DFT results

[PBE] V-Pt compound VPt3 (Pm-3m), (111) surface, 6.8 Å thick film: net moment = 0.24 μB per atom
[PBE] vanadium manganese phosphide (VMnP) (P4/nmm), (100) surface, 6.9 Å thick film (remark: doubtful): net moment = 0.49 μB per atom